- surface-hydroxylated m-HfO$_2$($\bar{1}$11) (2.3 OH_t and 2.3 OH_br per nm²), Hf atom (in Cl2HHfO; bonded to O and 2 Cl, and to 3 O of the surface) of the adsorbed product of the step O-HfCl3* + H2O → O-HfCl2(OH)* + HCl (earlier: HfCl4 binds at O-H and loses Cl as HCl), 0.76 nm⁻² coverage: HSE06 ΔSCF on r2SCAN+rVV10 geometries (remark: its lab check passed, but had no case like this; the product may have lower forms; less sure for a transition metal in a compound) Hf 4f7/2 CLS relative to the substrate component 0.56 eV